| Crystal | Space group | System | Theory | Remark | Result | measured |
|---|---|---|---|---|---|---|
| ordered CuInTe1.5S0.5 | No. 5 | - | HSE06+D3 | - | net magnetic moment μ 0.00 μ_B/atom | - |
| Cu2PdGa | No. 123 | - | r²SCAN+rVV10 | - | net magnetic moment μ 0.00 μ_B/atom | - |
| Sr16FeSc7W8O48 | No. 2 | - | r²SCAN+U | the magnetic order is undecided | net magnetic moment μ 0.01 μ_B/atom | - |
| cadmium dichloride (CdCl2) | No. 122 | - | r²SCAN+rVV10 | - | mass density 3.61 g cm⁻³; signed distance to the hull of all other phases (positive above) 120 meV/atom; cohesive energy 2.63 eV/atom | CdCl2 (R-3m): density 4.047 g/cm³ (298 K, specific gravity), cohesive energy 2.53 eV per atom |
| BiZr4Te3 | No. 59 | - | r²SCAN+D4 | - | cell volume per atom 26.1 Å³/atom | - |
| ThTa2O7 | No. 12 | (40-1) slab | DFT-r2SCAN | - | surface energy 0.98 J/m^2 | - |
| titanium oxide sulfate (TiO(SO4)) | No. 15 | - | r²SCAN+rVV10 | - | B_0 79 GPa | - |
| La4IrSe3 | No. 65 | - | r²SCAN+rVV10 | - | particle elongation (Gibbs–Wulff construction) 1.02; Wulff shape flatness 1.012; percentage of total facet area from the dominant form in the equilibrium morphology 63 %; weighted surface energy of the Wulff shape 0.78 J/m^2; formation energy of a 5 nm nanoparticle -1.685 eV/atom; equilibrium morphology sphericity 0.84 | - |
| Ho5AsS4 | Immm | - | DFT-r2SCAN | 4f moments left out | net magnetic moment μ 0.00 μ_B/atom | - |
| Cs2GeSe3 | No. 12 | - | r²SCAN+rVV10 | - | calculated direct band gap 2.15 eV | - |
| FeGa2Se4 | No. 82 | - | DFT-r2SCAN | - | enthalpy of formation -0.61 eV/atom | - |
| rhombohedral neodymium oxide fluoride | - | - | DFT-r2SCAN | - | ε_∞ (r2SCAN) 3.37 | - |
| ordered Ga0.2Al0.8Sb | No. 44 | - | HSE06+D3 | - | calculated bandgap 1.58 eV | Ga0.2Al0.8Sb (alloy, F-43m): band gap 1.49 eV (300 K, cast ingot, p-type 8.6e17 to 2.8e18 cm-3, optical) |
| Cu2HgGeTe3S | No. 8 | - | DFT-r2SCAN | - | net magnetic moment μ 0.00 μ_B/atom | - |
| Pr12Mg60C | P-6m2 | no spin | DFT-r2SCAN | - | cell volume per atom 25.4 Å³/atom | - |
| Sc7Pt2S2 | C2/m | - | DFT-r2SCAN | - | enthalpy of formation -1.25 eV/atom | - |
| Ca6Al2O | C2/m | - | DFT-r2SCAN | - | mass density 2.14 g cm⁻³; signed distance to the hull of all other phases (positive above) 52 meV/atom; cohesive energy 3.31 eV/atom; Fermi-level density of states 0.37 per eV per atom | - |
| Ba7Sr8YO2(O2)15 | No. 1 | - | DFT-r2SCAN | - | enthalpy of formation -2.11 eV/atom | - |
| Mn4Co3 | I4/mmm | - | DFT-r2SCAN | - | transport spin polarisation P_t (negative for minority spin) 0.00 %; smallest principal plasma frequency 1.27 eV; largest principal value of the plasma frequency tensor 2.29 eV; resistivity × mean free path (ρλ) 29.5 10⁻¹⁶ Ω m²; resistivity × electron MFP, best axis 22.2 10⁻¹⁶ Ω m²; worst-axis ρλ product 84.6 10⁻¹⁶ Ω m² | - |
| Li4CoSbO6 | No. 5 | - | r²SCAN+U | - | mass density 4.78 g cm⁻³; signed distance to the hull of all other phases (positive above) -9 meV/atom | - |
| Ni2Pd | No. 139 | (103) slab | DFT-r2SCAN | - | vacuum work function 4.76 eV | - |
| Ta3Os2 | No. 35 | - | DFT-r2SCAN | - | G 126 GPa; Young's modulus (Y) 330 GPa | - |
| LaPb2Bi2 | No. 166 | (0001) slab | RPBE | - | DFT-RPBE adsorption energy E_ads of H 0.48 eV | - |
| trigonal tellurium | No. 152 | Al_i defect | r²SCAN+rVV10, against HSE06's band edges | - | donor energy level below the bottom of the conduction band 0.27 eV; acceptor level position above E_v 0.34 eV; trap depth of the deepest defect level, relative to the nearest band edge 0.27 eV | - |